Within HSE06 hybrid DFT, tellurium atom replacing sulfur in a free-standing 2H-WS₂ monolayer (remark: a lower bound, as the guest's own compounds aren't counted; not checked against measurements) is found to have a formation energy when neutral (W-rich, with Te from solid Te) of -0.09 eV and a formation energy when neutral (S-rich, with Te from solid Te) of 1.28 eV.
Within HSE06 hybrid DFT, single Ti adatom on a freestanding 1T-ZrSe₂ monolayer (remark: depends on the cell's size; not checked against measurements) is found to have a formation energy when neutral (from hcp Ti) of 0.41 eV.
Sn on S's site in free-standing monolayer PdS2 (pentagonal) was studied in rev-vdW-DF2 (remark: depends on the cell's size; a lower bound, as the guest's own compounds aren't counted; not checked against measurements), where its formation energy when neutral (S-rich, with Sn from α-Sn) equals 1.03 eV and its formation energy when neutral (Pd-rich, with Sn from α-Sn) equals 0.74 eV.
Within rev-vdW-DF2, hydrogen atom replacing selenium in a free-standing 2H-WSe₂ monolayer (remark: a lower bound, as the guest's own compounds aren't counted; not checked against measurements) is found to have a formation energy when neutral (W-rich, with H from H2 gas) of 1.80 eV and a formation energy when neutral (Se-rich, with H from H2 gas) of 2.54 eV.
yttrium atom replacing molybdenum in a free-standing 2H-MoSe₂ monolayer was studied in rev-vdW-DF2 (remark: not checked against measurements), where its formation energy when neutral (from hcp Y and bcc Mo) equals 0.42 eV.
Within r²SCAN+rVV10, an adsorbed arsenic atom on freestanding single-layer arsenene (β phase) (remark: depends on the cell's size; not checked against measurements) is found to have a formation energy when neutral (from solid As) of 1.60 eV and a formation energy when neutral (with As from the monolayer itself) of 1.51 eV.
Within rev-vdW-DF2, P_S in free-standing monolayer Janus 2H-MoSSe (remark: not checked against measurements) is found to have a formation energy when neutral (from black P and α-S) of 1.88 eV.
Within HSE06 hybrid DFT, Te on Se's site in free-standing monolayer 1T-SnSe2 (remark: not checked against measurements) is found to have a formation energy when neutral (from solid Te and solid Se) of 0.52 eV.
niobium atom replacing molybdenum in a free-standing 2H-MoS₂ monolayer was studied in HSE06 hybrid DFT (remark: a lower bound, as the guest's own compounds aren't counted; not checked against measurements), where its formation energy when neutral (Mo-rich, with Nb from bcc Nb) equals -0.33 eV and its formation energy when neutral (S-rich, with Nb from bcc Nb) equals -3.25 eV.
Within HSE06 hybrid DFT, Ru substitutional at the Hf site of freestanding single-layer 1T-HfS₂ (remark: a hybrid suits the metal reservoir poorly; not checked against measurements) is found to have a formation energy when neutral (from hcp Ru and hcp Hf) of 4.97 eV.
Nb on Mo's site in free-standing monolayer 2H-MoTe2 was studied in rev-vdW-DF2 (remark: not checked against measurements), where its formation energy when neutral (from bcc Nb and bcc Mo) equals -0.42 eV.
Within rev-vdW-DF2, Sn_In in free-standing monolayer InSe (remark: a carrier spreads over the cell; not checked against measurements) is found to have a formation energy when neutral (from α-Sn and solid In) of 1.00 eV.